Simulation summary

Within HSE06, Ni3AgCo2Sn2 (space group Pm) is found to have a calculated bandgap energy of 0.00 eV.

Within HSE03, a 2D sheet of AgSeO3 (space group P2_1/m, #11) (1 layer thick) is found to have a calculated bandgap energy of 0.00 eV.